DFT results

formula & functional & remark & result \\
\hline
Ta adatom on pristine freestanding monolayer h-BN & r²SCAN+rVV10 & not checked against measurements; assumes that the spin changes freely & energy barrier for passing through the monolayer from the landing site 3.87 eV \\
one Bi atom on free-standing pristine monolayer GaSe & RPBE on r²SCAN+rVV10 geometries & not checked against measurements; assumes that the spin changes freely & energy barrier for passing through the monolayer from the landing site 2.62 eV \\
lone tungsten atom on a free-standing one-layer 1H-WS2 membrane with a top-side S vacancy dimer & RPBE on r²SCAN+rVV10 geometries & not checked against measurements; from below, a trap on the path costs more to leave; leaving the opening costs more & through-sheet diffusion barrier from above, starting at the landing site 3.52 eV; penetration barrier from below, relative to the landing site 2.01 eV \\
one platinum atom on an unsupported GaS monolayer with one sulfur vacancy on the upper side & RPBE on r²SCAN+rVV10 geometries & not checked against measurements; the path crosses beside the opening; a trap on the path costs more to leave & through-sheet diffusion barrier from above, starting at the landing site 3.45 eV; penetration barrier from below, relative to the landing site 0.81 eV \\